Ca$_5$MnP$_4$ (Cm), (010) surface plane, film 6.1 angstroms in thickness by r2SCAN (remark: not the ground state) -> surface energy γ 1.22 J m-2
Mn$_2$Co (I4$_1$/amd), (001) surface plane, film 20.8 angstroms in thickness by MACE-MPA-0 (machine-learned potential) (remark: not the ground state) -> surface energy γ 2.34 J m-2
CoNi$_2$Ga$_3$ (P4/mmm), (110) surface plane, film 8.0 angstroms in thickness by HSE06 (remark: doubtful: it includes the strain energy of another functional's geometry) -> surface energy γ 1.45 J m-2
copper(II) tantalate (Imm2), (100) surface plane, film 5.7 angstroms in thickness by HSE06 -> surface energy γ 0.69 J m-2